At the LAK level, the N vacancy in TaN(001)/m-HfO<sub>2</sub>(001)/TaN(001) (at interface 1, in the electrode monolayer next to the oxide, with 5 Ta–defect bonds, 7.5×10¹³ cm⁻²) (remark: one site in one model; not checked against measurements) shows a formation energy at the Fermi energy of the electrode, using the N<sub>2</sub> molecule as the chemical potential reference of 2.34 eV. At the HSE06 level, a V_O defect in the TiN(001)–m-HfO<sub>2</sub>(010)–TiN(001) sandwich (in monoclinic HfO<sub>2</sub>, 4.2 Å from the outermost electrode layer at interface 2, site with 3 Hf nearest neighbours, areal density 9.4×10¹³ cm⁻²) (remark: one site in one model; includes another atom's leaving its site; not checked against measurements) shows a formation energy at the Fermi energy of the electrode, using the O<sub>2</sub> molecule as the chemical potential reference of 6.00 eV, an electrode scavenging energy for this O, substituting an interior N that is pushed to or towards the interface, negative if favorable of 6.37 eV, a ΔE<sub>scav</sub> for O from this site into a N vacancy already present in the electrode (< 0 favourable) of 1.99 eV and an E(O moved to nearer interface) − E(O at this site) of 0.21 eV. At the PBEsol level, O_i in a supercell of amorphous ZrO<sub>2</sub> between TiN(001) electrode slabs (N = 8.6×10¹³ cm⁻², 2.0 Å from the electrode's outermost plane at interface 2) (remark: one site in one model; the defect moves or rebonds away from this site; includes a wider rearrangement of the stack; not checked against measurements) shows a formation energy at the Fermi energy of the electrode, using the O<sub>2</sub> molecule as the chemical potential reference of -4.21 eV. According to HSE06, an O vacancy in a stack of amorphous Al2O3 between Mo(110) electrodes with 6.2 more O per nm² (1.2 Å from the electrode's outer plane at interface 1, at a site bonded to 1 Al + 3 Mo, 8.9×10¹³ per cm²) (remark: one site in one model; not checked against measurements) has a formation energy at the Fermi energy of the electrode, using the O<sub>2</sub> molecule as the chemical potential reference of 3.67 eV, a ΔE<sub>scav</sub> for O from this site to an interstitial position in the bulk-like part of the electrode (< 0 favourable) of 2.98 eV and an E(O moved to nearer interface) − E(O at this site) of -0.81 eV. According to r2SCAN, interstitial O in a stack of amorphous Al2O3 between Ru(0001) electrodes (1.4 Å from the electrode's outer plane at interface 1, 10.5×10¹³ per cm²) (remark: one site in one model; includes a wider rearrangement of the stack; not checked against measurements) has a formation energy at the Fermi energy of the electrode, using the O<sub>2</sub> molecule as the chemical potential reference of -3.12 eV. At the r2SCAN level, N_O in the W(110)–m-HfO<sub>2</sub>(010)–W(110) capacitor stack (in monoclinic HfO<sub>2</sub>, 9.8 Å from the outermost electrode layer at interface 1, site with 3 Hf nearest neighbours, areal density 9.4×10¹³ cm⁻²) (remark: one site in one model; not checked against measurements) shows a formation energy at the metal gate Fermi level, chemical potentials from N<sub>2</sub> and O<sub>2</sub> molecules of 3.68 eV. According to r2SCAN, O interstitial in a TiN(001)/amorphous Al<sub>2</sub>O<sub>3</sub>/TiN(001) stack with 5.2 additional O per nm² (at interface 2, 9.0 Å from the electrode's outer plane, in amorphous Al<sub>2</sub>O<sub>3</sub>, 8.6×10¹³ per cm²) (remark: one site in one model; includes a wider rearrangement of the stack; a lone defect's would differ; only one void was searched; not checked against measurements) has a formation energy at the Fermi energy of the electrode, using the O<sub>2</sub> molecule as the chemical potential reference of -0.11 eV. At the r2SCAN level, interstitial H in a stack of amorphous SiO2 between TiN(001) electrodes with 1.7 more O per nm² (2.0 Å from the electrode's outer plane at interface 1, 8.6×10¹³ per cm²) (remark: one site in one model; not checked against measurements) shows a formation energy at the Fermi energy of the electrode, using the H<sub>2</sub> molecule as the chemical potential reference of -0.24 eV.